When K2LuHfO3N [Pmn21] is calculated with HSE06, the theoretical least direct gap is 4.47 eV.
We ran r²SCAN on PbSnO4 [Cmmm] and found that its volume is 13.1 Å³ per atom.
When orthorhombic CaGe2O5 is calculated with HSE06 (on a learned potential's structures, which DFT didn't relax again where its forces were small, with any size correction from that potential's own relaxations, and in HSE06's lattice), the migration barrier for interstitial H along the easiest path, by HSE06 is 0.57 eV.
When Bi2MgO4 [R-3m] is calculated with G₀W₀@r²SCAN, the theoretical band gap by G0W0 is 2.34 eV.
When Hg4Cd30Te [P3, No. 143] is calculated with r²SCAN+rVV10, the density is 9.03 g/cm³.
We ran r²SCAN+rVV10 on Li2Mg2GeTe [R-3m] and found that its density is 3.31 g/cm³, its energy above competing phases is 58 meV/atom and its cohesive energy is 2.95 eV/atom.
When Ba8Sr8Ca7GdTaMo7O48 [P1, No. 1] is calculated with r²SCAN (remark: the magnetic order is undecided), the largest atomic moment is 6.82 μB, the magnetisation is 0.07 T and the lead of parallel spins over the best other order is 0.0 meV per magnetic atom.
We ran HSE06 on Ag2Nb3O7F3 [Cc, No. 9] and found that its theoretical band gap is 3.11 eV.
We ran r²SCAN+rVV10 on Rb3Al3TiO8 [Pnma] and found that its electron self-trapping energy is 1.04 eV, its depth of the self-trapped electron's level is 2.31 eV and its depth of the level of an electron self-trapped on Ti is 2.31 eV.
We ran HSE06 on Cd4B6O13 [I-43m] and found that its theoretical least direct gap is 4.33 eV, its theoretical band gap with spin-orbit coupling is 4.21 eV, its density is 5.06 g/cm³ and its energy above competing phases is 19 meV/atom.
We ran r²SCAN on Ni16CuGa7Al8 [Cmm2] and found that its bulk modulus is 178 GPa.
We ran HSE06 on ordered RbCuTe0.5S0.5 [Pmmn, No. 59] and found that its theoretical least direct gap is 2.55 eV.
When H_i in Hg3W8S16 [P-3m1, No. 164] is calculated with a hydrogen-like model (on r²SCAN+rVV10's band mass) (remark: a hydrogen-like estimate), the defect's donor level, below the conduction-band bottom is 0.08 eV and the defect's deepest level, from the nearer band edge is 0.08 eV.
When half-Heusler NbRuSb [F-43m, No. 216] is calculated with HSE06, the theoretical least direct gap is 2.33 eV.
We ran r²SCAN on VTcSi4 [P6422] and found that its bulk modulus is 214 GPa.
We ran r²SCANh on PbGa15RhSn7O40 [P1, No. 1] and found that its volume is 12.0 Å³ per atom.